{"formula": "ordered Si₀.₅Ge₀.₅", "sg": "P4₃22, No. 95", "xc": "HSE", "volume per atom [Å3/atom]": 21.3}
{"formula": "Ga4AlAs3Sb2", "sg": "Imm2", "case": "at 2 GPa", "xc": "HSE", "longest Al–neighbour distance in the first coordination sphere [Å]": 2.460, "volume change [%]": -2.878}
{"formula": "Y₆N₅F", "sg": "C2/m, No. 12", "case": "(001) plane strained biaxially by -1%", "xc": "r²SCAN", "longest N–neighbour distance in the first coordination sphere [Å]": 2.462, "(001) out-of-plane strain [%]": 0.553}
{"formula": "AgCu₃Zn₄", "sg": "P4/mmm, No. 123", "case": "under uniaxial strain of +0.75% in the [001] direction", "xc": "GGA-PBEsol", "remark": "doubtful: the k-mesh, or the interpolation on it, may be too coarse", "strain energy [meV atom⁻¹]": 0.086, "uniaxial tensile stress (negative in compression) [GPa]": 0.141}
{"formula": "CoPt3", "sg": "Pm-3m", "xc": "GGA-PBEsol", "orbital part of the moment on the most strongly magnetic element [μ_B]": 0.055}
{"formula": "Sr₃MgO₄", "sg": "Pm3̄m, No. 221", "xc": "r2SCAN+SOC", "calculated electronic band gap [eV]": 2.69}
{"formula": "ordered LaP₀.₅As₀.₅", "sg": "P4/mmm, No. 123", "xc": "HSE", "volume per atom [Å3/atom]": 28.5}
{"formula": "dibarium trisilicate", "sg": "P2₁, No. 4", "xc": "GW (G₀W₀@PBEsol)", "calculated electronic band gap [eV]": 6.73}
{"formula": "Pb₄SrTe₅", "sg": "R3̄m, No. 166", "xc": "PET-MAD-S 1.6 (machine-learned potential)", "elastic tensor component C44 [GPa]": 34.99, "Hill-averaged Poisson ratio": 0.270, "polycrystalline longitudinal elastic wave velocity vl [km s⁻¹]": 3.020, "aggregate shear-wave velocity VS [km s⁻¹]": 1.696, "ΘD (elastic) [K]": 170.9}
{"formula": "SrCd₂N₂", "sg": "P3̄m1, No. 164", "xc": "HSE", "volume per atom [Å3/atom]": 16.6}
{"formula": "GaAl4PAs4", "sg": "Imm2", "xc": "r²SCAN", "E_f [eV atom⁻¹]": -0.61}
{"formula": "Cr3Si-type Nb₃Pt", "case": "-3% (110) biaxial strain, out-of-plane dimension fixed", "xc": "HSE12s", "near-Fermi-level density of states (DOS, window half-width ≈ 0.2 eV) [states/eV per atom]": 0.965, "strain energy [meV atom⁻¹]": 53.16, "direction-averaged in-plane stress σip (positive for tension) [GPa]": -17.83}
{"formula": "ordered LaTa₀.₅Nb₀.₅O₄", "sg": "P2, No. 3", "xc": "GW (G₀W₀@r2SCAN)", "calculated smallest direct gap [eV]": 5.632}
{"formula": "Cr2OSBr2", "sg": "Pmmn", "case": "at 1.5 GPa", "xc": "rVV10", "calculated electronic band gap [eV]": 0.32}
{"formula": "CuHgInTe₃", "sg": "Cm, No. 8", "xc": "r²SCAN", "K0 [GPa]": 45}
{"formula": "BaTiRuO₆", "sg": "P3̄1m, No. 162", "xc": "r2SCAN+rVV10", "near-Fermi-level density of states (DOS, window half-width ≈ 0.4 eV) [states/eV per atom]": 0.770}
{"formula": "LaGa2", "sg": "P6/mmm", "xc": "r²SCAN", "minimum optical phonon frequency ω_min at the Γ point (imaginary modes negative) [cm-1]": 59.52}
{"formula": "Rh4CuNiAl6", "sg": "C2/m", "xc": "MACE-MPA-0 (machine-learned potential)", "volume per atom [Å3/atom]": 13.3}
{"formula": "Cs₂TiI₃Cl₃", "sg": "Fmm2, No. 42", "xc": "r²SCAN", "E_f [eV atom⁻¹]": -1.80}
{"formula": "Ga₄BN₄As", "sg": "R3m, No. 160", "case": "at 2 GPa", "xc": "rev-vdW-DF2", "near-Fermi-level density of states (DOS, window half-width ≈ 0.2 eV) [states/eV per atom]": 0.136}
{"formula": "Y₂TaN₃O", "sg": "Immm, No. 71", "xc": "HSE", "remark": "without LO-TO splitting", "top zone-centre optical mode [cm-1]": 776}
{"formula": "Fe2Ni9Sn", "sg": "P4/mmm", "xc": "mBEEF", "calculated electronic band gap [eV]": 0.00}
{"formula": "Hf7In", "sg": "Cmmm", "case": "at 3 GPa", "xc": "LDA", "near-Fermi-level density of states (DOS, window half-width ≈ 0.2 eV) [states/eV per atom]": 1.115}
{"formula": "La₂BiTe", "sg": "Pmmn, No. 59", "xc": "HSE", "near-Fermi-level density of states (DOS, window half-width ≈ 0.4 eV) [states/eV per atom]": 0.410}